Computed values

formula & space group & method & result \\
\hline
Sn₂Si₂CGe₃ & Cmm2, #35 & PBEsol & density of states within about 0.4 eV of the Fermi energy 0.062 states/eV per atom; G_VRH 50.33 GPa; E_Hill 124.5 GPa; Hill-averaged Poisson ratio 0.237; empirical Vickers hardness estimate 7.600 GPa \\
L21 GaNi₂V & - & vdW-DF2 & density of states within about 0.4 eV of the Fermi energy 1.004 states/eV per atom \\